compound & case & theory & remark & result \\
\hline
bond-breaking step that turns adsorbed AlHI into adsorbed AlI plus hydrogen adatom on Al/Ir-terminated IrAl(110) & - & RPBE//rev-vdW-DF2 & a bond is so stretched that an adsorbate may be little more than its pieces & transition-state energy relative to the adsorbed reactant 0.13 eV \\
the reaction CH3CH(CH3)NH2* → CH3CH(CH3)NH* + H* on Si-terminated CoSi2(111) & - & r2SCAN+rVV10//rev-vdW-DF2 & the same calculation in rev-vdW-DF2 missed its lab check & transition-state energy relative to the adsorbed reactant 0.98 eV; saddle-point energy with respect to the gaseous reactant -0.48 eV \\
Ti(HN(CH₃)₂)(NH₂)* → Ti(NH₂)* + HN(CH₃)₂* on the N/Ti-terminated TiN(100) surface & - & r2SCAN+rVV10//rev-vdW-DF2 & the same calculation in rev-vdW-DF2 missed its lab check & transition-state energy relative to the adsorbed reactant 0.98 eV \\
elementary step SiCl₂I₂* → SiCl₂I* + I* on the Ru/Si-terminated (110) surface of RuSi in the CsCl structure type & - & r2SCAN+rVV10//rev-vdW-DF2 & the same calculation in rev-vdW-DF2 missed its lab check; it probably has a faster way to split & transition-state energy relative to the adsorbed reactant 0.35 eV; saddle-point energy with respect to the gaseous reactant -0.81 eV \\
the reaction SiI(CH3)3* → SiI(CH3)2* + CH3* on Cu(111) & - & RPBE//rev-vdW-DF2 & only an estimate, as no saddle converged; the reactant is unbound in this method, so this means little & transition-state energy relative to the adsorbed reactant 1.52 eV \\
the reaction chain-C6* → 2 CCC* on Mo(110) & chain-C6: a chain of bare carbon atoms & rev-vdW-DF2 & this method missed its lab check & transition-state energy relative to the adsorbed reactant 1.34 eV \\
reaction cyclo[CH2CH2CH2CH2CH2]* → cyclo[CH2CH2CH2CH2CH]* + H* on Si-terminated hexagonal MoSi2(10-11) & - & optB88-vdW//rev-vdW-DF2 & the same calculation in rev-vdW-DF2 missed its lab check; the barrier may be too low, as DFT didn't follow the whole path & transition-state energy relative to the adsorbed reactant 1.49 eV; saddle-point energy with respect to the gaseous reactant 0.96 eV \\
dissociation of SiCl₂N(C(CH₃)(NCH₃))(CH₃)* into Me-amd* and SiCl₂* on the Ni-terminated δ-Ni₂Si(100) surface (axes b < a < c) & Me-amd: N,N'-dimethylacetamidinate & optB88-vdW//rev-vdW-DF2 & the same calculation in rev-vdW-DF2 missed its lab check & transition-state energy relative to the adsorbed reactant 0.41 eV \\
surface step cyclo[CH(SiI₃)CHCHCHCH]* → (Cp)* + SiI₃* on the Si-terminated C54-TiSi₂(111) surface & - & r2SCAN+rVV10//rev-vdW-DF2 & the same calculation in rev-vdW-DF2 missed its lab check; a lower path, on which other bonds change too, may exist & transition-state energy relative to the adsorbed reactant 1.09 eV; saddle-point energy with respect to the gaseous reactant 0.11 eV \\
decomposition of surface-bound H₂O to surface-bound OH and H on Ir(111) with 9.7 coadsorbed O atoms per nm² & 1.03 nm² cell & rev-vdW-DF2 & this method missed its lab check on clean surfaces' barriers; the layer rearranges into a higher form than its reference, and a lower one may exist; the search may have missed a lower arrangement of the layer & transition-state energy relative to the adsorbed reactant 1.25 eV; Ea,rev (from separately adsorbed products) 0.27 eV; saddle-point energy with respect to the gaseous reactant 0.93 eV; difference in gas-referenced transition-state energy between the covered and clean surfaces (covered − clean) 0.67 eV \\
the reaction cyclo[C(CHCH)CH(O)CHCHCHCH]* → cyclo[C(CHC)CH(O)CHCHCHCH]* + H* on Ru(10-11) & - & optB88-vdW//rev-vdW-DF2 & the same calculation in rev-vdW-DF2 missed its lab check & transition-state energy relative to the adsorbed reactant 0.49 eV \\
*Al(N(CH₃)₂)2Br → *Al(N(CH₃)₂)Br + *N(CH₃)₂ over γ-TiAl(110) (Al-terminated) & - & r2SCAN+rVV10//rev-vdW-DF2 & the same calculation in rev-vdW-DF2 missed its lab check; the slab's lower magnetic state isn't used & transition-state energy relative to the adsorbed reactant 0.88 eV; saddle-point energy with respect to the gaseous reactant -2.18 eV \\
elementary step CCHCHC* + * → CHCHC* + C* on Rh(111) & - & r2SCAN+rVV10//rev-vdW-DF2 & the same calculation in rev-vdW-DF2 missed its lab check; the slab's lower magnetic state isn't used & transition-state energy relative to the adsorbed reactant 1.54 eV \\
TiI₄(ads) → TiI₃(ads) + I(ads) on Al-terminated Al₃Ti(110) & - & rev-vdW-DF2 & this method missed its lab check & transition-state energy relative to the adsorbed reactant 0.09 eV; saddle-point energy with respect to the gaseous reactant -2.35 eV \\
reaction Al(CH3)3* → Al(CH3)2* + CH3* on Al/Ni-terminated NiAl(110) precovered with 5.3 CH3 per nm² & 0.94 nm² cell & rev-vdW-DF2 & this method missed its lab check on clean surfaces' barriers; the saddle has no imaginary mode on a rigid slab & transition-state energy relative to the adsorbed reactant 0.16 eV; saddle-point energy with respect to the gaseous reactant -0.78 eV; difference in gas-referenced transition-state energy between the covered and clean surfaces (covered − clean) 0.01 eV \\
reaction cyclo[CH2CH2CH2CHCH]* → cyclo[CH2CH2CHCHCH]* + H* on N-terminated ε-TaN(10-11) & - & r2SCAN+rVV10//rev-vdW-DF2 & the same calculation in rev-vdW-DF2 missed its lab check & transition-state energy relative to the adsorbed reactant 0.73 eV; saddle-point energy with respect to the gaseous reactant -1.61 eV \\